| formula | space group | case | method | theoretical band gap [eV] |
|---|---|---|---|---|
| (110) CoIr2Ru surface | P4/mmm | 3.8 Å slab | HISS | 0.00 |